First-principles data

At the HSE06 level, Hf<sub>La</sub> in rhombohedral LaO<sub>6</sub>Y<sub>3</sub> [R3] (1/4 substitution) shows a calculated widest band gap in the vicinity of the Fermi level of 4.667 eV, a calculated gap between the highest occupied and lowest unoccupied levels of 0.825 eV, a total spin magnetic moment of the cell of 1 μ_B and a largest on-site spin moment of 0.202 μ_B. At the r²SCAN level, the (11-20) surface of trigonal CuNiSb<sub>2</sub> [P-3m1] (6.1 Å slab) shows an average distance from each atom to its closest neighbor of 2.542 angstrom, a film thickness t from the outermost nuclear positions of 4.161 angstrom and a min. internuclear distance of 2.495 angstrom. At the PBEsol level, orthorhombic In<sub>3</sub>Mg<sub>2</sub>Y [Cmmm] shows a lowest zone-center optical phonon frequency (negative if imaginary) of 79.11 cm⁻¹. At the r2SCAN+D3(BJ) level, an atomically thin sheet of 4H-silver iodide (2 monolayers) shows a cleavage energy E<sub>cl</sub> of 0.25 J/m2.